Calculated properties

RPBE gives Ti diffusion along the Rh(111)/Si-terminated 3C-SiC(111) coincidence interface (commensurate 4:3 interface supercell, rotated 30°, SiC strained 0.7%/0.7%) (remark: the same calculation in r2SCAN missed its lab check; an idealized interface) a Ti_Rh–V_Rh pair migration barrier along [-101] of 1.76 eV and a Ti_Rh–V_Rh pair migration barrier along [1-21] of 1.76 eV.

PBEsol predicts that Ti diffusion along the Rh Σ5(001) twist GB (fcc) (remark: the same calculation in r2SCAN missed its lab check) has a Ti_Rh–V_Rh pair migration barrier along [310] of 0.73 eV and a Ti_Rh–V_Rh pair migration barrier along [-130] of 0.74 eV.